Simulation summary

TiRh<sub>2</sub>MgO<sub>6</sub> (space group R3) by r²SCAN+U, Reuss's bound at 300 K => B<sub>Reuss</sub> at 300 K at the r2SCAN+U level 210.4 GPa
Be3Fe2Si6O18 (space group P6/mcc) by r²SCAN+U, Reuss's bound at 300 K => B<sub>Reuss</sub> at 300 K at the r2SCAN+U level 173.0 GPa